{"compound": "magnesium silicide (Mg2Si)", "space_group": "P4/nmm", "system": "(100) surface plane, thickness t = 4.1 Å", "method": "MACE-MPA-0 (machine-learned potential)", "surface energy [J/m^2]": 0.65}
{"compound": "titanium niobium oxide (TiNbO4)", "space_group": "Pmma", "system": "(100) surface plane, thickness t = 5.8 Å", "method": "HSE06", "remark": "doubtful: it includes the strain energy of another functional's geometry", "surface energy [J/m^2]": 0.18}
{"compound": "θ-Al2O3", "space_group": "C2/m", "system": "(100) surface plane, thickness t = 5.7 Å", "method": "PBEsol", "surface energy [J/m^2]": 0.71, "measured": "Al2O3 (phase not stated): mean surface energy 0.905 J/m² (polycrystal)"}
{"compound": "Rh-Co compound Rh5Co", "space_group": "P-3m1", "system": "(10-10) surface plane, thickness t = 4.6 Å", "method": "r2SCAN+rVV10", "remark": "doubtful: it includes the strain energy of another functional's geometry", "surface energy [J/m^2]": 2.79}
{"compound": "ordered CdS0.75Te0.25", "space_group": "Cm", "system": "(010) surface plane, thickness t = 10.6 Å", "method": "HSE06", "surface energy [J/m^2]": 0.26}
{"compound": "clinopyroxene SrCoGe2O6", "system": "(001) surface plane, thickness t = 10.5 Å", "method": "HSE06", "surface energy [J/m^2]": 0.88}
{"compound": "Cd3Zn2S5", "space_group": "C2", "system": "(100) surface, 8.9 Å film", "method": "PET-OMat-S+D3(BJ) (machine-learned potential)", "surface energy [J/m^2]": 0.97}
{"compound": "Pd-Ga-Al compound PdGaAl", "space_group": "I4mm", "system": "(100) surface plane, thickness t = 10.0 Å", "method": "PBEsol", "surface energy [J/m^2]": 1.21}